First-principles data

compound & space group & case & method & remark & result & experimental value \\
\hline
tetragonal Cu4AgAl5 & P4/mmm, No. 123 & - & SOGGA11 & - & volume 14.9 Å³ per atom & - \\
tetragonal MgTiN2 & I41/amd, No. 141 & - & TM & - & computed band gap 0.00 eV & - \\
rhombohedral CaNiBr6 & R-3, No. 148 & - & r²SCAN & - & bulk modulus 27 GPa & - \\
orthorhombic VSnS3Se & Ima2, No. 46 & (001) in-plane biaxial strain of -2% & PET-OMat-S (machine-learned potential) & - & volume 22.5 Å³ per atom & - \\
orthorhombic ScAl2Ga2N5 & Imm2, No. 44 & - & PET-OMAD-S (machine-learned potential) & - & energy of formation -1.14 eV per atom & - \\
MgCd3SeTe3 & P3m1 & - & MN15-L & - & computed band gap 1.02 eV & - \\
rhombohedral Hg3Zn2S5 & R3m, No. 160 & (11-20) in-plane biaxial strain of -1% & GGA-PBEsol & - & volume 22.7 Å³ per atom & - \\
monoclinic HfTa2CrC4 & C2/m, No. 12 & - & HSE & - & volume 11.1 Å³ per atom & - \\
orthorhombic Rh5Pt & Cmmm, No. 65 & - & DFT-LDA & - & density of states within about 0.2 eV of the Fermi level 1.446 states/eV per atom & - \\
Ru2Co2Ag & I4mm & - & r²SCAN & doubtful & net moment 0.90 μB per atom & - \\
trigonal NbWMoS6 & P3m1, No. 156 & +1.5% axial strain in the [11-20] direction & r2SCAN+D3(BJ) & - & volume 18.4 Å³ per atom & - \\
Al3In3P2As3Sb & Pmm2 & - & OFR2 & - & computed smallest direct gap 0.783 eV & - \\
Ge3Si2C3 & Fmm2 & - & r²SCAN & - & computed band gap 0.49 eV & - \\
RbPtO6I & P312 & - & r²SCAN & - & bulk modulus 60 GPa & - \\
tetragonal NbNi & P4/mmm, No. 123 & - & r²SCAN & - & density 8.974 g/cm³; mean distance to the nearest neighbour 2.702 Å; lattice constant a 2.717 Å; lattice constant c 3.801 Å; mean distance from the Ni site to its 12 nearest neighbours 2.707 Å & - \\
orthorhombic Fe4Pt3Ni & Pmmm, No. 47 & - & GAM & - & energy of formation -0.22 eV per atom & - \\
orthorhombic S & Pnnm, No. 58 & (010) in-plane biaxial strain of +1.6% & HSE12 & - & computed smallest direct gap 3.737 eV & - \\
orthorhombic Na2CuSbS4 & Amm2, No. 38 & (001) in-plane biaxial strain of +1.5% & vdW-DF2 & doubtful & density of states within about 0.2 eV of the Fermi level 0.711 states/eV per atom & - \\
monoclinic C10F4N4S4 & P21/c, No. 14 & - & HSE03 & doubtful & hole mass (harmonic mean over directions) 1.798 m_e & - \\
triclinic C2H2BClF3N & P-1, No. 2 & 1.5 GPa & mTASK & doubtful & mean electron mass 8.67 electron masses & - \\
Ni7PdIn4 & P-6m2 & - & MACE-MPA-0 (machine-learned potential) & - & elastic constant C11 166.0 GPa; elastic constant C12 189.0 GPa; elastic constant C13 52.25 GPa; elastic constant C33 255.7 GPa; elastic constant C44 12.92 GPa & - \\
InGaAl6P8 & Cm & - & GGA-PBEsol & doubtful & mean electron mass 0.39 electron masses & - \\
tetragonal La3Ni2S6 & I4/mmm, No. 139 & +2.4% biaxial (001) strain at constant perpendicular cell length & optB86b-vdW & - & density of states within about 0.4 eV of the Fermi level 0.630 states/eV per atom & - \\
L12 PtNi3 & Pm-3m, No. 221 & +2% biaxial (111) strain at constant perpendicular cell length & DFT-LDA & - & net moment 0.58 μB per atom & unstrained PtNi3 (Cu3Au type, Pm-3m): saturation moment per atom 0.415 μB (0 K, ordered state) \\